First-principles data

[rev-vdW-DF2] dissociation of adsorbed Ti(CH2)(CH3) into adsorbed Ti(CH3) and CH2 on Si/Ti-terminated C54-TiSi2(131) (axis setting a < b < c) (remark: the saddle has no imaginary mode on a rigid slab): breaking Ti-C bond distance at the TS = 3.05 Å, net Bader charge of the adsorbate at the transition state = -0.60 e, E_ZPE(TS) − E_ZPE(IS) = 0.03 eV